Simulation summary

Crystal; Symmetry; System; Functional; Remark; Result
Sr2H3Br; P-3m1; -; r2SCAN+D3(BJ); -; "lowest zone-center optical phonon frequency (negative if imaginary) 92.32 cm-1; average ε∞ 3.929; n∞ (orientational average) 1.982"
tetragonal CsCdP; P4/nmm; -; r2SCAN meta-GGA; -; E_form -0.5 eV/atom
trigonal TeS2 (tellurium disulfide); P-3m1; -3% biaxial strain parallel to (0001); HSE06+D3(BJ); -; calculated minimum direct band gap 0.986 eV
orthorhombic MgSc2In; Pmmm; -; MACE-MPA-0 (machine-learned potential); -; compression modulus 53 GPa
trigonal Mg2SnO4 (magnesium orthostannate); P-3m1; -; r2SCAN meta-GGA; -; atomic volume 12 A^3/atom
monoclinic Ta2Al3; C2/m; lattice parameters set to V2Al3 values; r2SCAN meta-GGA; -; "D(E) averaged from about 0.2 eV below to about 0.2 eV above EF 0.363 states/eV per atom; orientationally averaged unscreened plasma frequency 4.353 eV; mean ρ0 × λ over crystal directions 15.00 10⁻¹⁶ Ω m²"
tetragonal TaWGe; P4/nmm; lattice parameters set to TaVGe values; HSE06 hybrid DFT; -; D(E) averaged from about 0.2 eV below to about 0.2 eV above EF 0.439 states/eV per atom
cubic CdZrCu4; F-43m; -; PET-OMat-S (machine-learned potential); -; E_form -0.1 eV/atom
tetragonal GeSi3; P-4m2; under 0.5 GPa; revPBE0; -; calculated Eg 1.6 eV
Ta2Ru; P4/mmm; -; MS0; -; atomic volume 16 A^3/atom
cubic WIr3; Pm-3m; -; r2SCAN meta-GGA; without LO-TO splitting; ω_max(Γ) 167 cm-1
monoclinic Ge2BiSbTe5; Cm; -; optB88-vdW; doubtful: it includes the strain energy of another functional's geometry; E_form -0.1 eV/atom